| compound | symmetry | system | functional | remark | result |
|---|---|---|---|---|---|
| monoclinic HfO2 | P21/c | S on O's site next to a vacancy of O, on the O site with 3 Hf neighbours at a mean 2.08 Å and the O site with 3 Hf neighbours at a mean 2.08 Å, net spin 1 μB at charge +3 and 0 μB at charge +2, in a metastable form at charge +2 | HSE06 | it has rearranged away from the named sites; one charge is never the lowest (negative U); such values missed their lab check | energy released on relaxing charge state +3 from the equilibrium geometry of charge state +2 to its own 1.02 eV; S (q = +3, from the q = +2 geometry) 30; accepting-mode phonon energy ħΩ for charge state +3, along the +3/+2 configuration coordinate 28 meV; energy released on relaxing charge state +2 from the equilibrium geometry of charge state +3 to its own 1.27 eV; S (q = +2, from the q = +3 geometry) 36; accepting-mode phonon energy ħΩ for charge state +2, along the +3/+2 configuration coordinate 30 meV |
| HfZrO4 | Pc | H-Mg pair (H_i–Mg_Hf), spin-polarized, total moment 1 μB at charge state -2 and 0 μB at charge state -3 | HSE06 | one charge is never the lowest (negative U); the pair isn't bound at some charges; such values missed their lab check | energy released on relaxing charge state -2 from the equilibrium geometry of charge state -3 to its own 2.35 eV |
| 4H-SiC | P63mc | As on Si's site next to interstitial H, on the quasi-cubic site of Si, net spin 1 μB at charge +1 and 0 μB at charge 0, in a metastable form at charge +1 | HSE06 | one charge is never the lowest (negative U); such values missed their lab check | energy released on relaxing charge state +1 from the equilibrium geometry of charge state 0 to its own 0.54 eV; S (q = +1, from the q = 0 geometry) 8.1; accepting-mode phonon energy ħΩ for charge state +1, along the +1/0 configuration coordinate 61 meV; energy released on relaxing charge state 0 from the equilibrium geometry of charge state +1 to its own 0.62 eV; S (q = 0, from the q = +1 geometry) 8.6; accepting-mode phonon energy ħΩ for charge state 0, along the +1/0 configuration coordinate 68 meV |
| diamond cubic Si | - | F-Ge pair (F_i–Ge_Si), total magnetization (μB): 1 for q = 0, 0 for q = -1, metastable minimum for q = 0 | DD-r2SCAN | one charge is never the lowest (negative U); the pair isn't bound at some charges; from an extrapolated curve; such values missed their lab check | energy released on relaxing charge state 0 from the equilibrium geometry of charge state -1 to its own 0.14 eV; S (q = 0, from the q = -1 geometry) 5.4 |
| alpha-Al2O3 | R-3c | substitutional As on the O site (As_O), spin-polarized, total moment 1 μB at charge state +4 and 0 μB at charge state +3 | DD-r2SCAN | it has rearranged away from the named sites; an unsure charge correction; such values missed their lab check | energy released on relaxing charge state +4 from the equilibrium geometry of charge state +3 to its own 1.71 eV; S (q = +4, from the q = +3 geometry) 48; accepting-mode phonon energy ħΩ for charge state +4, along the +4/+3 configuration coordinate 30 meV; energy released on relaxing charge state +3 from the equilibrium geometry of charge state +4 to its own 1.70 eV; S (q = +3, from the q = +4 geometry) 31; accepting-mode phonon energy ħΩ for charge state +3, along the +4/+3 configuration coordinate 48 meV |
| β-Si3N4 | P63/m | Hf on Si's site next to a vacancy of N, on the N site with 3 Si neighbours at a mean 1.73 Å, net spin 0 μB at charge +3 and 1 μB at charge +2, in a metastable form at charge +2 | r²SCAN | one charge is never the lowest (negative U); one charge would lose its carrier to a band; such values missed their lab check | energy released on relaxing charge state +2 from the equilibrium geometry of charge state +3 to its own 1.82 eV |
| monoclinic ZrO2 | P2_1/c | substitutional Ga on the Zr site (Ga_Zr), spin-polarized, total moment 1 μB at charge state 0 and 0 μB at charge state -1 | HSE06 | the same atoms are lower as another defect; from an extrapolated curve; such values missed their lab check | energy released on relaxing charge state 0 from the equilibrium geometry of charge state -1 to its own 1.12 eV; S (q = 0, from the q = -1 geometry) 31 |
| cubic Y2O3 | - | substitutional Sn on the Y site (Sn_Y), Y site with O coordination number 6 and average bond distance 2.28 Å, supercell moment 0 μB for charge +1, 1 μB for charge 0 | r²SCAN | one charge is never the lowest (negative U); from an extrapolated curve; such values missed their lab check | energy released on relaxing charge state 0 from the equilibrium geometry of charge state +1 to its own 0.92 eV; S (q = 0, from the q = +1 geometry) 19 |
| β-Ga2O3 | C2/m | Zr on Ga's site next to a vacancy of Ga, on the Ga site with 4 O neighbours at a mean 1.84 Å and the Ga site with 6 O neighbours at a mean 2.00 Å, net spin 1 μB at charge -1 and 0 μB at charge -2, in a metastable form at charge -1 and -2 | DD-r2SCAN | one charge is never the lowest (negative U); such values missed their lab check | energy released on relaxing charge state -1 from the equilibrium geometry of charge state -2 to its own 1.33 eV; S (q = -1, from the q = -2 geometry) 31; accepting-mode phonon energy ħΩ for charge state -1, along the -1/-2 configuration coordinate 37 meV; energy released on relaxing charge state -2 from the equilibrium geometry of charge state -1 to its own 1.37 eV; S (q = -2, from the q = -1 geometry) 30; accepting-mode phonon energy ħΩ for charge state -2, along the -1/-2 configuration coordinate 41 meV |
| α-quartz SiO2 | - | vacancy-F pair (V_O–F_O), total magnetization (μB): 1 for q = 0, 0 for q = -1, metastable minimum for q = 0 | HISS | it has rearranged away from the named sites; such values missed their lab check | energy released on relaxing charge state 0 from the equilibrium geometry of charge state -1 to its own 2.68 eV; energy released on relaxing charge state -1 from the equilibrium geometry of charge state 0 to its own 3.59 eV |
| rhombohedral LaAlO3 | R-3c | N on O's site, net spin 1 μB at charge +2 and 2 μB at charge +1, in a metastable form at charge +1 | r²SCAN | one charge is never the lowest (negative U); a lower electronic state was found; from an extrapolated curve; such values missed their lab check | energy released on relaxing charge state +1 from the equilibrium geometry of charge state +2 to its own 1.12 eV; S (q = +1, from the q = +2 geometry) 43 |
| cubic diamond (C) | - | S substitutional (S_C), spin-polarized, total moment 0 μB at charge state +2 and 1 μB at charge state +1 | HISS | such values missed their lab check | energy released on relaxing charge state +2 from the equilibrium geometry of charge state +1 to its own 0.58 eV; S (q = +2, from the q = +1 geometry) 7.8; accepting-mode phonon energy ħΩ for charge state +2, along the +2/+1 configuration coordinate 75 meV; energy released on relaxing charge state +1 from the equilibrium geometry of charge state +2 to its own 0.46 eV; S (q = +1, from the q = +2 geometry) 7.1; accepting-mode phonon energy ħΩ for charge state +1, along the +2/+1 configuration coordinate 66 meV |
| 3C-GaP | - | substitutional Sb on the Ga site (Sb_Ga), spin-polarized, total moment 0 μB at charge state 0 and 1 μB at charge state -1 | HSE06 | from an extrapolated curve; such values missed their lab check | energy released on relaxing charge state -1 from the equilibrium geometry of charge state 0 to its own 0.29 eV; S (q = -1, from the q = 0 geometry) 29 |
| wurtzite ZnO | - | substitutional P on the O site (P_O), total magnetization (μB): 0 for q = +5, 1 for q = +4, metastable minimum for q = +5 | r²SCAN | it has rearranged away from the named sites; the same atoms are lower as another defect; one charge is never the lowest (negative U); an unsure charge correction; from an extrapolated curve; such values missed their lab check | energy released on relaxing charge state +4 from the equilibrium geometry of charge state +5 to its own 0.94 eV; S (q = +4, from the q = +5 geometry) 51 |
| diamond-cubic Ge | Fd-3m | C-C pair (C_Ge–C_Ge), total magnetization (μB): 0 for q = -2, 1 for q = -3, metastable minimum for q = -2 | HISS | a lower electronic state was found; the pair isn't bound at some charges; such values missed their lab check | energy released on relaxing charge state -2 from the equilibrium geometry of charge state -3 to its own 0.17 eV; S (q = -2, from the q = -3 geometry) 9.0; accepting-mode phonon energy ħΩ for charge state -2, along the -2/-3 configuration coordinate 19 meV; energy released on relaxing charge state -3 from the equilibrium geometry of charge state -2 to its own 0.19 eV; S (q = -3, from the q = -2 geometry) 9.3; accepting-mode phonon energy ħΩ for charge state -3, along the -2/-3 configuration coordinate 20 meV |
| monoclinic InGaZnO4 | P2/m | O-Sn pair (O_i–Sn_In), ordered cation arrangement, at the In site with 6 O nearest neighbours, mean distance 2.19 Å, net magnetization 1 μB in charge state 0 and 0 μB in charge state -1 | r²SCAN | one charge is never the lowest (negative U); a lower electronic state was found; it has rearranged away from the named sites; the pair isn't bound at some charges; such values missed their lab check | energy released on relaxing charge state 0 from the equilibrium geometry of charge state -1 to its own 0.77 eV; energy released on relaxing charge state -1 from the equilibrium geometry of charge state 0 to its own 1.73 eV |